optB86b-vdW on r2SCAN geometries gives a Bi atom occupying a Ni lattice site (Bi(Ni)) in cubic trinickel silicide in Pm3̄m, No. 221 (chemical potentials bounded by the elemental phases or spontaneous vacancy formation, competing compounds not considered) (remark: not checked against measurements) a Bi impurity formation energy in the Ni-rich limit, referenced to bulk Bi of 3.92 eV and a Bi impurity formation energy in the Si-rich limit, referenced to bulk Bi of 3.32 eV. PBEsol on r2SCAN geometries gives a Re atom occupying a Si lattice site (Re(Si)) in cubic ruthenium monosilicide in Pm3̄m, No. 221 (remark: not checked against measurements; may not be converged with the cell's size) a heat of solution of rhenium (references: bulk Re and bulk Si) of 3.83 eV.